Simulation summary

thermal ALD of Cu on Cu(111) from [CuI]3, then HCHO (doses: 10 Pa for 2 s then 100 Pa for 10 s, with 5 s purges) was studied in a mean-field microkinetic model on optB88-vdW//rev-vdW-DF2 (worse than guessing on published processes) (remark: this model missed its lab check; growth may be false or begin too cold, as the functionals may put it too far downhill; unlimited, CVD-like growth from an endless supply of gas), where its net Cu growth per cycle (300 °C) equals 0.19 atoms/nm² and its net Cu growth per cycle (400 °C) equals 4.1 atoms/nm².